Computed values

compound & space group & case & functional & remark & result \\
\hline
LaSi2 & I41/amd & interstitial La & r²SCAN & not checked against measurements; its lowest form is La on Si's site plus Si interstitial & effective formation energy (stoichiometric crystal at 300 °C) 7.15 eV; binding energy (positive if they attract) (La on Si's site and Si interstitial) 1.27 eV \\
Si adatom on Pd$_2$Si(10$\bar{1}$1) (Fe$_2$P-type, Pd-terminated) & - & ideal cut, lowest-energy termination & GGA-PBEsol & not checked against measurements; the crystal distorts easily, so it may depend on the cell & effective formation energy (against the bulk, stoichiometric crystal at 300 °C) 0.90 eV \\
Al vacancy on Al/Nb-terminated D022 Al3Nb(112) & - & ideal cut & GGA-PBEsol & not checked against measurements; its lowest form is Nb vacancy plus Nb on Al's site & effective formation energy (against the bulk, stoichiometric crystal at 300 °C) 1.46 eV \\
V_Y on the Y-terminated (010) surface of CrB-type YSi & - & ideal cut, lowest-energy termination & r²SCAN & not checked against measurements; uses lower magnetic states in which it wasn't relaxed; this ideal face wouldn't be stable in equilibrium & effective formation energy (against the bulk, stoichiometric crystal at 300 °C) 0.60 eV \\
CaAl$_2$ & Fd$\bar{3}$m, No. 227 & Al-site vacancy & GGA-PBEsol & the same calculation in r2SCAN missed its lab check on diffusion in compounds & effective formation energy (stoichiometric crystal at 300 °C) 1.30 eV \\
Al$_3$Pt$_2$ & P$\bar{3}$m1, No. 164 & Al_Pt–V_Pt defect complex & GGA-PBEsol & the same calculation in r2SCAN missed its lab check on diffusion in compounds & effective formation energy (stoichiometric crystal at 300 °C) 3.02 eV \\
the Al vacancy on Al-terminated Cmmm Al2Ti(001) & - & ideal cut, lowest-energy termination, with the a axis shorter than b & GGA-PBEsol & not checked against measurements; this ideal face wouldn't be stable in equilibrium & effective formation energy (against the bulk, stoichiometric crystal at 300 °C) 0.61 eV \\
Ta-site vacancy at the Si/Ta-terminated (11$\bar{2}$0) facet of TaSi$_2$ (C40) & - & ideal cut, lowest-energy termination & r²SCAN & not checked against measurements; a lower form of the defect may exist; this ideal face wouldn't be stable in equilibrium & effective formation energy (against the bulk, stoichiometric crystal at 300 °C) 0.08 eV \\